First-principles data

| crystal | space group | system | theory | remark | result |
|---|---|---|---|---|---|
| La3Au2 | R-3c | - | WC | - | DOS near EF (about ±0.2 eV) 1.163 states/eV per atom |
| NaHg2AlS4 | I-42m | - | PET-OMat-S (machine-learned potential) | - | bulk modulus 45 GPa |
| ordered Cd0.25Mg0.75Se | I-42m | - | GGA-PBEsol | - | mean atomic volume 27 Å3/atom |
| DyPtSb | I-4m2 | pressure: 6 GPa | GGA-PBEsol | - | (V − V0)/V0 -5.040 % |
| SmCsSe2 | R-3m | - | PBEsol+SOC | - | magnetic moment per atom 1.2 μB per atom |
| AuW2 | C2/m | - | HSE | - | mean atomic volume 16 Å3/atom |
| AuBi3O6 | P2/m | - | mBJ | doubtful | direction-averaged hole mass mh (harmonic mean) 1.700 m0 |
| Pd5Re3 | P2/m | at the lattice parameters of Mn3Pd5 | vdW-DF2 | - | DOS near EF (about ±0.4 eV) 1.139 states/eV per atom |